Computed values

Crystal & Space group & Method & Shortest distance between hafnium and a neighbouring atom [Å] \\
\hline
monoclinic Hf$_{2}$N$_{2}$O & C2/m & DFT (r2SCAN) & 2.044 \\